Q: What does r2SCAN+rVV10 give for t-Hf0.5Zr0.5O2:Ba (P42/nmc) with 3.12% Ba on the cation sublattice and 1.56% charge-compensating V_O on the O sublattice (epitaxially strained to the (001) plane of the polar phase at -3% biaxial strain, in its own lowest-energy orientation, single Zr16Hf15BaO63 SQS) (remark: the tetragonal cell is distorted, and is tetragonal only on average)?
A: The average dynamical charge of Ba, Born (transverse) is 2.81 e, the average dynamical charge of Hf, Born (transverse) is 5.26 e, the average dynamical charge of Zr, Born (transverse) is 5.35 e and the average dynamical charge of O, Born (transverse) is -2.66 e.

Q: What does r2SCAN+rVV10 give for tetragonal (P42/nmc) ZrO2 with Ba on 3.12% of the cation sites and compensating vacancies on 1.56% of the O sites (stress-free, one quasi-random Zr31BaO63 cell) (remark: the cell is held, and may deform if free)?
A: The average dynamical charge of Ba, Born (transverse) is 2.83 e, the average dynamical charge of Zr, Born (transverse) is 5.42 e and the average dynamical charge of O, Born (transverse) is -2.71 e.

Q: What does r2SCAN+rVV10 give for Pca2₁ ZrO2 with 9.38% Ba on cation sites, compensated by vacancies on 4.69% of O sites (0 GPa, Zr29Ba3O61 quasirandom supercell, single configuration) (remark: the polar phase is strongly distorted)?
A: The average dynamical charge of Ba, Born (transverse) is 2.88 e, the average dynamical charge of Zr, Born (transverse) is 5.31 e and the average dynamical charge of O, Born (transverse) is -2.66 e.

Q: What does r2SCAN+rVV10 give for monoclinic (P21/c) ZrO2 with Ba on 3.12% of the cation sites and compensating vacancies on 1.56% of the O sites (clamped to the polar phase's (111) plane at +2% biaxial strain, in its own lowest orientation, one quasi-random Zr31BaO63 cell)?
A: The average dynamical charge of Ba, Born (transverse) is 2.91 e, the average dynamical charge of Zr, Born (transverse) is 5.30 e and the average dynamical charge of O, Born (transverse) is -2.65 e.

Q: What does r2SCAN+rVV10 give for O-deficient, Ba-doped monoclinic Hf0.5Zr0.5O2 (P21/c), 6.25% of cation sites holding Ba and 3.12% of O sites empty for charge neutrality (epitaxially strained to the (111) plane of the polar phase at -2% biaxial strain, in its own lowest-energy orientation, single Hf15Zr15Ba2O62 SQS)?
A: The average dynamical charge of Ba, Born (transverse) is 2.88 e, the average dynamical charge of Hf, Born (transverse) is 5.18 e, the average dynamical charge of Zr, Born (transverse) is 5.23 e and the average dynamical charge of O, Born (transverse) is -2.61 e.

Q: What does r2SCAN+rVV10 give for tetragonal (P42/nmc) HfO2 with Ba on 3.12% of the cation sites and compensating vacancies on 1.56% of the O sites (clamped to the polar phase's (111) plane at +3% biaxial strain, in its own lowest orientation, one quasi-random Hf31BaO63 cell) (remark: the tetragonal cell is distorted, and is tetragonal only on average)?
A: The average dynamical charge of Ba, Born (transverse) is 2.77 e, the average dynamical charge of Hf, Born (transverse) is 5.14 e and the average dynamical charge of O, Born (transverse) is -2.57 e.